Calculated properties

When a (10-10) slab of kagome FeGe (t_film = 7.2 Å) is calculated with PET-OMat-S (machine-learned potential), the surface energy σ is 1.3 J/m². When the (11-20) surface of LiGeSi (R3m) (7.7 Å film) is calculated with GGA-PBE, the surface energy σ is 0.7 J/m².